- O/Nb(110) after exposure to 3 L of O2 at 700 K: PET-MAD (a learned potential) adsorption energy of the last-adsorbed oxygen atoms -5.87 eV, mean adsorption energy of oxygen -5.75 eV
- O/Rh(111) after exposure to 300 L of O2 at 600 K: r2SCAN (VASP) adsorption energy of the last-adsorbed oxygen atoms -1.06 eV, mean adsorption energy of oxygen -1.78 eV
- O/Zr(0001) after exposure to 30 L of O2 at 400 K: the mean of r2SCAN and BEEF-vdW (remark: a bulk oxide is more stable) adsorption energy of the last-adsorbed oxygen atoms -4.82 eV, mean adsorption energy of oxygen -5.74 eV
- O/Ru(1 ML)/Pt(111) (30 L O2 dosed at 400 K): PET-MAD (a learned potential) adsorption energy of the last-adsorbed oxygen atoms -2.50 eV, mean adsorption energy of oxygen -3.45 eV
- oxygen on W(110), after 10 L of O2 at 300 K: PET-MAD (a learned potential) adsorption energy of the last-adsorbed oxygen atoms -4.42 eV, mean adsorption energy of oxygen -4.79 eV
- O/Pt(1 ML)/Ir(111) (3 L O2 dosed at 400 K): the mean of r2SCAN and BEEF-vdW adsorption energy of the last-adsorbed oxygen atoms -0.636 eV, mean adsorption energy of oxygen -0.567 eV
- oxygen on Au(111), after 30 L of O2 at 400 K: the mean of r2SCAN and BEEF-vdW (remark: a saddle wasn't confirmed) adsorption energy of the last-adsorbed oxygen atoms -0.059 eV, mean adsorption energy of oxygen -0.114 eV
- O/Pd(1 ML)/Au(111) (30 L O2 dosed at 400 K): PET-MAD (a learned potential) adsorption energy of the last-adsorbed oxygen atoms -1.42 eV, mean adsorption energy of oxygen -1.98 eV
- O/Ru(0001) after exposure to 30 L of O2 at 200 K: the mean of r2SCAN and BEEF-vdW adsorption energy of the last-adsorbed oxygen atoms -1.43 eV, mean adsorption energy of oxygen -2.30 eV
- O/Mo(110) after exposure to 1000 L of O2 at 300 K: PET-MAD (a learned potential) adsorption energy of the last-adsorbed oxygen atoms -4.24 eV, mean adsorption energy of oxygen -4.74 eV
- O/Al(111) after exposure to 300 L of O2 at 600 K: the mean of r2SCAN and BEEF-vdW (remark: a bulk oxide is more stable) adsorption energy of the last-adsorbed oxygen atoms -4.86 eV, mean adsorption energy of oxygen -4.87 eV
- O/Rh(1 ML)/Pt(111) (3 L O2 dosed at 350 K): PET-MAD (a learned potential) adsorption energy of the last-adsorbed oxygen atoms -2.59 eV, mean adsorption energy of oxygen -3.06 eV
- O/Co(0001) after exposure to 3 L of O2 at 300 K: the mean of r2SCAN and BEEF-vdW (remark: a bulk oxide is more stable) adsorption energy of the last-adsorbed oxygen atoms -2.20 eV, mean adsorption energy of oxygen -2.50 eV
- O/Ir(111) after exposure to 100 L of O2 at 300 K: the mean of r2SCAN and BEEF-vdW (remark: a bulk oxide is more stable) adsorption energy of the last-adsorbed oxygen atoms -0.729 eV, mean adsorption energy of oxygen -1.38 eV
- O/Mo(1 ML)/W(110) (30 L O2 dosed at 700 K): PET-MAD (a learned potential) adsorption energy of the last-adsorbed oxygen atoms -4.26 eV, mean adsorption energy of oxygen -4.69 eV
- oxygen on a monolayer of Rh on Ir(111), after 1000 L of O2 at 250 K: the mean of r2SCAN and BEEF-vdW adsorption energy of the last-adsorbed oxygen atoms -1.51 eV, mean adsorption energy of oxygen -1.73 eV